First-principles data

Task: estimate the DFT (PBEsol) result for the band of the Ta-Cl stretch of Cl bonded to Ta (one mode per cell) at the reacting site after the step TaCl5 → TaCl4* + Cl* on bare ruthenium (0001) substrate (1.0 nm² surface cell) (remark: the product may have lower forms).
Answer: mean length of the bonds involved in the stretch 2.291 Å

Q: What does r2SCAN on HSE06 geometries give for a defect pair of copper at the zinc position and sulfur at the oxygen position in OZn (defect charge +1, total spin 1, approximate point group Cs) (remark: another electronic state than HSE06's)?
A: The net unpaired spin on all copper atoms combined is 0.80 electrons, the net unpaired spin on all oxygen atoms combined is 0.77 electrons, the net unpaired spin on all sulfur atoms combined is 0.32 electrons and the net unpaired spin on all zinc atoms combined is 0.11 electrons.

Q: What does r2SCAN molecular dynamics give for one impact of a neutral 25 eV H atom on reconstructed F-terminated amorphous SiO2 (target at 0 K, bombarded at normal incidence, line of incidence 0.56 Å from F (1.4 Å below the surface) and 0.92 Å from Si (2.3 Å below), depth zero at the highest host atom, negative on the vacuum side) (remark: one trajectory, not a mean; a learned potential made the glass)?
A: The E_k(projectile) at t = 68.4 fs is 10.81 eV.

Task: estimate the r2SCAN+rVV10//rev-vdW-DF2 result for SiF3I(ads) → SiF3(ads) + I(ads) on clean Si-terminated ZrSi2(021), axes c < a < b (remark: the same calculation in rev-vdW-DF2 missed its lab check; the saddle is mainly another motion than the bond's breaking).
Answer: energy barrier for the surface reaction from the adsorbed initial state 0.09 eV and apparent activation energy relative to the gas-phase reactant -0.28 eV

Task: estimate the HSE06 hybrid DFT result for Li on Ga's site next to Mg on Ga's site in wurtzite GaN (P63mc) (charge -1, spin 1, about Cs symmetry, nucleus: Li with 4 N at 1.93 to 2.27 Å, part of the defect, 2.19 Å from the atom with the most spin).
Answer: smallest-magnitude principal value of the ⁷Li hyperfine tensor 0.74 MHz, intermediate-magnitude principal component of the ⁷Li HFC tensor -1.95 MHz and largest-magnitude principal value of the ⁷Li hyperfine tensor -5.75 MHz

Q: What does r2SCAN meta-GGA give for an O atom (bonded to 2 In and 2 Zn; 2.80 Å from the defect) at an O vacancy holding one H (charge -1; as H on metal; the missing O was bonded to 3 In and 1 Zn; nearest metals In at 2.1 Å, Zn at 2.3 Å, In at 2.4 Å, In at 2.4 Å and In at 3.1 Å) in amorphous In-Ga-Zn oxide (In:Ga:Zn = 1:3:6) (remark: not checked against measurements; a learned potential made the glass; it may ionize in a larger cell; metals trap two of the electrons, and in HSE06 such forms are almost never as stable as charge +1; without the cell's charged background, about 0.2 eV higher per unit of positive charge; with the core hole its sign may differ)?
A: The O 1s BE shift (initial state only) vs. mean O BE of the defect-free film is -0.42 eV and the initial-state contribution to the O 1s binding energy shift, referenced to the same atom with no defect present is 0.11 eV.

Q: What does r2SCAN meta-GGA give for the F-decorated Σ9 (114)[1-10] symmetric tilt grain boundary in fcc Cu (substitutional (Cu replaced), solute loading 0.92 atoms per nm²) (remark: a lower structure may exist)?
A: The smallest distance between an fluorine atom and any copper atom is 2.29 Å, the Bader-analysis charge state of the fluorine solute (negative = electrons gained) is -0.76 e and the normal expansion relative to the clean grain boundary is 0.00 Å.

Q: What does HSE06 hybrid DFT give for O vacancy with added S near the amorphous ZrO2/amorphous Al2O3 interface (0.1 Å deep in a-Al2O3, measured from interface 1) (remark: one site in one model; this method missed its lab check)?
A: The E_t − E_v (+2/0), a-ZrO2 is 2.22 eV.

Task: estimate the RPBE result for a defect pair of carbon at the sulfur position and a missing sulfur atom in 2H-MoS2 (2H polytype, experimental lattice parameters, -1 charge state, Cs with near-C3v symmetry).
Answer: average distance between the defect C atom and 3 neighboring Mo atoms 1.969 Å

Task: estimate the PBE0-D3(BJ) on r2SCAN+rVV10 geometries result for the reaction Si-O + H2S → Si-SH + H-O of one molecule with one Si-O bond in phosphosilicate glass with one P to eight Si (modelled as Si32P4O74) (lowest found in a search over such bonds) (remark: barely checked against measurements; the glass is a bond-switching model; probably about 0.2 eV too low, to judge by coupled cluster on molecules).
Answer: ΔE‡ (relative to the separated gas molecule and glass) 1.03 eV

Task: estimate the transition-state theory on PBEsol with r2SCAN+rVV10's prefactor result for a single Au adatom at a B step (with a triangular microfacet) of Ag(111) (remark: the same calculation in r2SCAN+rVV10 missed its lab check on barriers; the prefactor is assumed, and may be tenfold off).
Answer: step-down rate per path via exchange with a step-edge atom at 25 °C 7.7e+08 s⁻¹, step-down rate per path via exchange with a step-edge atom at 100 °C 3.4e+09 s⁻¹, step-down rate per path via exchange with a step-edge atom at 250 °C 1.8e+10 s⁻¹ and step-down rate per path via exchange with a step-edge atom at 400 °C 4.6e+10 s⁻¹

Q: What does r2SCAN meta-GGA give for a Ga dangling bond (backed by two As and one O) with added F near the interface of Al2O3 on Ga-terminated GaAs(001) (0.7 Å beneath interface 1 in GaAs, upper cation-terminated (001) GaAs–Al2O3 interface) (remark: one site in one model; the site was built around H, so may be tight; a lower structure may be missing; the passivant also bonds to other atoms; not checked against measurements)?
A: The passivation reaction energy relative to F2 molecules, with the Fermi level at GaAs midgap (negative if exothermic) is -4.76 eV and the passivation reaction energy (negative if exothermic) from HF, releasing 1/2 H2, Fermi level at mid-gap of GaAs is -1.94 eV.